BaSrHf2O6 [Fm-3m], (001) biaxial strain, ε = -3% | HSE06@PBE | computed VBM–CBM gap 5.40 eV
PtNiSi [F-43m], (110) biaxial strain, ε = +1.5% | PBE | DOS near EF (about ±0.2 eV) 0.497 states/eV per atom | average electron speed at the Fermi level 5.735 10⁵ m/s
GdMn2AlAs [I4mm] | PBEsol | DOS near EF (about ±0.2 eV) 0.680 states/eV per atom | degree of spin polarisation around EF -17.86 % | largest local magnetic moment (spin contribution) 6.747 μB
Cs6OI4 [R-3c] | PW91 | computed minimum direct band gap 1.932 eV